Calculated properties

formula & space group & system & functional & result & observed \\
\hline
yttrium aluminum gallium nitride (Y$_2$AlGaN$_4$) & Pm & keeping the In$_2$AlGaN$_4$ lattice & DFT-PBE & calculated band gap 1.3 eV & - \\
L12 Ni$_3$Fe & - & - & DFT-PBE & electronic DOS in a window of about ±0.2 eV centered on the Fermi energy 0.698 states/eV per atom; spin polarisation near the Fermi level -59.05 %; highest spin magnetic moment among all atomic sites 2.817 μ_B & ordered moment = 3 μB (for Fe, ordered alloy, approximate value, neutron scattering) \\
cubic BaTiO$_3$ & Pm-3m & - & DFT-PBEsol & K$_0$ 180 GPa & bulk modulus = 200 GPa (cubic perovskite) \\
NbTi$_3$Si$_2$Ge$_2$ & Pmmm & +2.25% uniaxial strain parallel to [010] & DFT-PBEsol & a-axis length 3.602 angstrom; lattice parameter b 4.585 angstrom; length of lattice vector c 7.462 angstrom; ρ 5.901 g/cm3; mean nearest-neighbour (NN) spacing 2.585 angstrom; minimum first-shell coordination distance d$_{min}$ of Si 2.592 angstrom & - \\